DFT results

## ZrO2 in P42/nmc, +1% biaxial strain in the (001) plane
vdW-DF-cx results
E_strained − E_unstrained: 3.813 meV atom⁻¹
average in-plane normal stress (+ tensile, − compressive): 5.360 GPa

## K2Te3 in Pnma
BLYP results
remark: doubtful: the k-points may have missed a band edge, or a crossing of bands
effective mass of electrons: 0.28 m_e

## SnCdCa2F8 in P4mm
HSE06@PBE results
computed minimum direct energy gap: 4.261 eV

## ZnCdS2 in P-4m2
HSE06@PBE results
computed minimum direct energy gap: 2.643 eV

## BiK4SbO5 in Amm2
rev-vdW-DF2 results
E_f: -1.5 eV atom⁻¹

## TaHf2S3Se3 in P3m1
PBE+D3(BJ) results
cell length a: 3.570 Å
lattice parameter c: 17.76 Å
calculated density: 7.378 g/cm^3
avg. NN distance r_NN: 2.558 Å
shortest Se nearest-neighbour distance: 2.628 Å
d_max from Se to its first coordination shell: 2.656 Å

## MgCd3Zn4O8 in P3m1, +1.5% biaxial strain in the (0001) plane
DFT (PBE) results
cell volume per atom: 14 Å^3/atom

## HfSiO4 in Cmmm, -0.75% uniaxial deformation along [001]
DFT (PBE) results
cell length a: 6.395 Å
lattice parameter b: 6.567 Å
lattice parameter c: 2.949 Å
calculated density: 7.255 g/cm^3
avg. NN distance r_NN: 1.861 Å
shortest Hf nearest-neighbour distance: 2.041 Å
lab value: unstrained HfSiO4 (hafnon, I41/amd): density 6.97 g/cm³ (calculated from X-ray cell, synthetic)

## Ni5CuFe2 in Pmmm, -0.5% biaxial strain parallel to (001)
EAM (force field) results
cell volume per atom: 11 Å^3/atom

## ZnHgCl4, free-standing 2D crystal, lattice fixed to that of HgZnBr4
HSE06@PBE results
computed minimum direct energy gap: 3.884 eV

## ZnHg7Se3Te5 in R3m
Stillinger-Weber (force field) results
remark: without LO-TO splitting
highest Γ-point phonon frequency: 266 cm⁻¹

## Ga2PAs in P-4m2, +1% biaxial strain in the (100) plane
r2SCAN meta-GGA results
E_strained − E_unstrained: 2.362 meV atom⁻¹
average in-plane normal stress (+ tensile, − compressive): 1.741 GPa

## Ta2O5 in Pmm2, +1.5% uniaxial strain along [010]
optB88-vdW results
effective mass of electrons: 0.57 m_e

## Ga4C in R-3m
DFT (PBE) results
near-Fermi-level density of states (DOS, window half-width ≈ 0.2 eV): 0.279 states/eV per atom
relative energy vs. the P-43m polymorph: -78.19 meV atom⁻¹

## Co2IrTiSi4 in Pm
DFT (PBEsol) results
cell volume per atom: 12 Å^3/atom

## CuGaRbN2 in P-4m2
DFT-LDA results
cell volume per atom: 16 Å^3/atom